Simulation summary

compound & space group & system & theory & remark & result \\
\hline
HgMgTe$_2$(110) surface & I$\bar{4}$2d, No. 122 & 6.8-Å-thick slab & N12 & - & ionization energy 5.05 eV \\
Al$_2$Pt$_4$YMg(11$\bar{2}$0) surface & R$\bar{3}$m, No. 166 & 4.3-Å-thick slab & HSE06 & doubtful & electronic DOS in a window of about ±0.2 eV centered on the Fermi energy 0.256 states/eV per atom \\